Simulation summary

[rev-vdW-DF2] RhCl(CO)₂* + Al* -> Rh(CO)₂* + AlCl* on Rh (100) (remark: this method missed its lab check): Ea relative to separately adsorbed reactants = 0.16 eV
[r2SCAN meta-GGA] molybdenum [Im-3m], ordered alloy with Os substituting for 1 of 16 Mo atoms, neutral Mo₁₅Os supercell, space group Pm-3m, uniaxial tension along [100], transverse stresses relaxed (remark: not checked against measurements; earlier instabilities weren't tested): ideal tensile strength (first maximum of the true stress) = 28.5 GPa, ε_eng at peak tensile stress = 12.5 %, solute-induced relative change in the host's ideal strength in tension = -9.7 %
[r2SCAN+rVV10] Hf on B's site in free-standing monolayer h-BN (remark: depends on the cell's size; a lower bound, as the guest's own compounds aren't counted; not checked against measurements): E_form (neutral, B-rich, hcp Hf reservoir) = 3.98 eV, E_form (neutral, N-rich, hcp Hf reservoir) = 1.29 eV
[DFT-LDA] wurtzite AlN co-doped with Ga (16.7% of cation sites) and La (16.7% of cation sites), no applied stress, one quasirandom Al₃₂Ga₈La₈N₄₈ supercell, single-domain homogeneous reversal by way of the h-BN-type structure (remark: not checked against measurements): activation barrier for ferroelectric switching = 302.0 meV per formula unit, energy of the switched state relative to the initial state, with the dopant sites unchanged = 5.7 meV per formula unit, Ps along c (ΔP/2) = 123.0 μC/cm²
[DFT (PBEsol)] Th in fcc Ir: grain-boundary diffusion, Σ9 (221)[1-10] symmetric tilt (remark: the same calculation in r2SCAN missed its lab check): ΔE_seg (reference: most stable solute site in bulk Ir, negative = segregation favored) = -3.27 eV
[r2SCAN+rVV10//rev-vdW-DF2] reaction Al(N(CH3)2)3* → Al(N(CH3)2)2* + N(CH3)2* on Al-terminated θ-CuAl2(001) precovered with 1.1 iPr-amd per nm², 1.83 nm² cell, iPr-amd: N,N'-diisopropylacetamidinate (remark: the same calculation in rev-vdW-DF2 missed its lab check on clean surfaces' barriers): TS energy vs. gas-phase reactant = -1.62 eV, difference in gas-referenced transition-state energy between the covered and clean surfaces (covered − clean) = 0.21 eV
[rev-vdW-DF2] unfunctionalized RuO₂(110), ordered monolayer of the amine C12H27N (R-NH2 → RNH2*, R = dodecyl), 2.55 × 10¹⁴ molecules/cm², 1 per cell (remark: not checked against measurements; r2SCAN+rVV10's magnetism here may be an artefact): work function of the bare surface = 5.69 eV
[ωB97M-V/SMD//B3LYP-D4] third transition state in the aqueous cleavage of the Si-N bond of Si(CH3)(NH2)2-NHSiH3 (a cluster model of SiCN) by HF with HCl, 3 further explicit waters, etchant at 1 mol/L, its parts already together, associative path; at this point: H transfer: Wiberg index of the scissile Si–N bond to the leaving group = 0.65, net atomic charge of the silicon centre from intrinsic atomic orbitals = 1.71 e, IAO charge q(N) of the leaving atom = -1.08 e
[DFT (PBEsol)] one Mg adatom at the triangular-microfaceted B step of the Ag(111) surface: energy at the lower step edge relative to the terrace = -0.557 eV
[HSE06 on r2SCAN geometries] amorphous Ga-Zn mixed oxide with a molar Ga-to-Zn ratio of 5:1, O atom (bonded to 2 Ga and 1 Zn; 3.01 Å from the defect) at an O vacancy holding one H (charge -1; as H on metal; the missing O was bonded to 3 Ga; nearest metals Ga at 1.5 Å, Ga at 1.5 Å, Ga at 1.8 Å, Ga at 3.3 Å and Ga at 3.5 Å) (remark: such values missed their lab check; a learned potential made the glass; metals trap two of the electrons): electric quadrupole coupling constant C_Q of the O-17 nucleus = 5.66 MHz
[PBEsol + harmonic transition-state theory on rescaled r2SCAN geometries and vibrations] Ta₄N₅ [I4/m], migration of the H interstitial, near-isotropic, value for the fastest direction, excluding tunneling, 1 bar H₂ atmosphere, hypothetical dilute solution without compound formation (remark: not checked against measurements): log₁₀[Φ/(atoms m⁻¹ s⁻¹)] at 100 °C = -22.7, log₁₀[Φ/(atoms m⁻¹ s⁻¹)] at 400 °C = -3.8, log₁₀[Φ/(atoms m⁻¹ s⁻¹)] at 800 °C = 4.9
[r2SCAN+rVV10] rutile TiO2 with 1 Zn for Ti and 1 W for Ti in 16 formula units, lowest arrangement found, stress-free, space group Fmm2 (remark: not checked against measurements): mean Ti–X distance (X = bonded atom) = 1.952 Å, shortest Ti bond length = 1.843 Å, effective number of nearest neighbors around Ti = 5.9, largest Ti displacement magnitude u_max from ideal positions = 0.10 Å, mean W–X distance (X = bonded atom) = 1.910 Å, shortest W bond length = 1.857 Å
[RPBE at r2SCAN's lattice] rhombohedral perovskite lanthanum aluminium oxide, complex of a Si-on-Al substitution and a Hf-on-Al substitution (Si_Al–Hf_Al), C1 geometry, q = +2: mean separation of the defect's silicon atom from 6 neighbouring oxygen atoms = 1.811 Å
[r2SCAN meta-GGA] amorphous In-Zn mixed oxide with a molar In-to-Zn ratio of 1:1, O atom (bonded to 1 In and 3 Zn; 2.77 Å from the defect) at an O vacancy (charge +2; the missing O was bonded to 1 In and 2 Zn; nearest metals Zn at 2.1 Å, Zn at 2.1 Å, In at 2.5 Å, In at 3.4 Å and Zn at 3.5 Å) (remark: such values missed their lab check; a learned potential made the glass): electric quadrupole coupling constant C_Q of the O-17 nucleus = 2.12 MHz, electric field gradient asymmetry parameter = 0.17
[RPBE on r2SCAN geometries] an extra In atom in amorphous W39Si23N38, relaxed from the largest voids, mean over sites (remark: not checked against measurements; a learned potential made the glass): solution energy with bulk indium as the reference state = 1.02 eV
[r2SCAN meta-GGA] amorphous In-Ga-Zn oxide (In:Ga:Zn = 2:3:1), O atom (bonded to 3 In; 2.73 Å from the defect) at interstitial H (charge -1; as H on metal; nearest metals Ga at 1.5 Å, Ga at 2.5 Å, Ga at 2.7 Å, In at 2.9 Å and In at 3.2 Å) (remark: such values missed their lab check; a learned potential made the glass; usually not the lowest form at this charge): electric quadrupole coupling constant C_Q of the O-17 nucleus = 6.06 MHz, electric field gradient asymmetry parameter = 0.32
[RPBE//rev-vdW-DF2] F atom transfer from adsorbed SiF₃N(CH₃)₂ to the Si-terminated Mo₅Si₃(110) surface, leaving SiF₂N(CH₃)₂*: TS energy vs. gas-phase reactant = 1.59 eV
[r2SCAN meta-GGA] Ni on the Ru site at the coincidence interface between RuAl(110) and Ti-terminated TiN(111), ground-state solute site, one solute per 1.64 nm² of interface, lattice-matched at 13:21 surface cells with a 11.3° twist, TiN strained by 1.7% and -1.2% (remark: an idealized interface, with no sites tried inside the TiN): distance from the Ni solute to the nearest Al atom = 2.43 Å, distance from the Ni solute to the nearest Ru atom = 2.83 Å, QTAIM charge of the Ni solute = -1.27 e, Ni solute Voronoi volume = 12.8 Å^3
[DD-r2SCAN] germanium, complex of a Bi substitutional and an As substitutional (Bi_Ge–As_Ge), ground-state configuration in each charge state (remark: the pair may not be bound): (2+/0) level relative to the valence band maximum = 0.23 eV, dε(+2/0)/dP, referenced to the VBM = -13 meV/GPa, d(EC − ET)/dp, +2/0 level = 61 meV/GPa
[transition-state theory on HSE06-D3(BJ)//r2SCAN+rVV10] GaAs(110) surface without adsorbates, reaction WF6 → WF5* + F* (dissociative adsorption), periodic surface cell, 1.35 nm² (remark: r2SCAN+rVV10 missed its lab check on barriers): log rate (base 10, s⁻¹ per free site) with the gas at 1 Torr as the initial state, at 100 °C = 0.9, log rate (base 10, s⁻¹ per free site) with the gas at 1 Torr as the initial state, at 200 °C = 0.9, log rate (base 10, s⁻¹ per free site) with the gas at 1 Torr as the initial state, at 300 °C = 0.9, log rate (base 10, s⁻¹ per free site) with the gas at 1 Torr as the initial state, at 400 °C = 1.0, log k (base 10, s⁻¹) referenced to the adsorbed state, T = 100 °C = 5.6, log k (base 10, s⁻¹) referenced to the adsorbed state, T = 200 °C = 7.1
[r2SCAN ΔSCF] amorphous In-Ga mixed oxide with a molar In-to-Ga ratio of 1:2, O atom (neighbours Ga at 1.90 Å (which has 4 O), Ga at 1.97 Å (5 O), In at 2.20 Å (5 O), In at 2.24 Å (6 O); 2.45 Å from the defect) at an O vacancy holding one H (charge +1; as H on metal; the missing O was bonded to 1 In and 2 Ga; nearest metals Ga at 1.7 Å, In at 2.0 Å, Ga at 2.6 Å, Ga at 3.3 Å and In at 3.4 Å) (remark: not checked against measurements; a learned potential made the glass; without the cell's charged background, about 0.2 eV higher per unit of positive charge): core-electron binding energy shift ΔCEBE of O 1s from the O mean in the defect-free film = 0.60 eV
[r2SCAN+rVV10] hydroxyl-terminated α-Al₂O₃(0001) (15.3 μ-OH/nm²), gain peak (mostly the C-C stretch of CH bonded to two C) in the infrared difference spectrum (after less before, reacting groups only, field normal to the surface, 20 cm-1 line width) of the step O-H* + SiPh(OMe)3 → O-SiPh(OMe)2* + MeOH, supercell cross-section 1.4 nm² (remark: such values missed their lab check in r2SCAN+rVV10; the product may have lower forms): ω_harm = 1141 cm⁻¹
[PBE0-D3(BJ)//ωB97X-D3(BJ)] the gas-phase abstraction Ni(tmeda)Cl2 + Cl → Ni(CH3N(CH2)CH2CH2N(CH3)CH3)Cl2 + HCl, tmeda: tetramethylethylenediamine (remark: the same calculation in ωB97M-V missed its lab check on transition metals' reaction enthalpies; spin-contaminated): ΔH_rxn at 298 K = -91.4 kJ/mol
[ωB97M-V/SMD//B3LYP-D4] Ge(OH)₃-GeH₃ as a germanium cluster model, Ge-Ge bond oxidized by CH3CO3H(aq) with HF(aq), 3 additional explicit water molecules, 1 M preassociated etchant, stepwise oxidation (remark: this method missed its lab check; ωB97M-V's barriers for Ge and SiGe are far above those from measured etch rates): contribution of the gas-phase electronic energy to Δ‡G at T = 25 °C = 21.5 kJ/mol, continuum solvation component of the Gibbs free energy barrier at 25 °C = 5.1 kJ/mol, ZPE contribution to ΔG‡ at 25 °C = 10.7 kJ/mol, thermal correction to ΔH‡ at 25 °C (ZPE not included) = -1.0 kJ/mol, entropic barrier −TΔS‡ at 25 °C = 59.3 kJ/mol